Simulation summary

Calculations on an O atom (bonded to 2 In, 1 Ga and 1 Zn; 3.86 Å from the defect) at interstitial H (charge +1; as a hydroxyl; nearest metals Zn at 2.3 Å, In at 2.5 Å, Zn at 2.8 Å, In at 2.9 Å and Zn at 3.1 Å) in amorphous InGaZnO4 (cooled at 270 K/ps) with LAK on r2SCAN geometries (remark: such values missed their lab check; a learned potential made the glass) yield a C_Q(¹⁷O) of 2.76 MHz. Calculations on the band of the Si-O stretch of OH bonded to Si (mixed with the motion of the slab's own bonds; 3 modes per cell) at the reacting site before the step O-H* + SiH3(NiPr2) → O-SiH3* + HNiPr2 on amorphous SiO2 with 4.1 OH per nm² (1.5 nm² cell) with PBEsol (remark: not checked against measurements; one small patch, and a learned potential made the glass) yield an I_IR per cell (E ⊥ surface) of 160 km/mol.